r2SCAN run on α-Zn3P2, at 10 GPa finished: ΔV/V0 = -10.04 %